Calculated properties

| Crystal | Symmetry | System | Method | Result |
|---|---|---|---|---|
| In2Ga4ScAlSe12 | P1 | - | PBEsol | theoretical band gap 0.61 eV |
| wurtzite AlP | P63mc | biaxial ε∥ = -3.6%, (11-20) plane | GFN1-xTB (tight binding) | average volume per atom 20.6 Å^3/atom |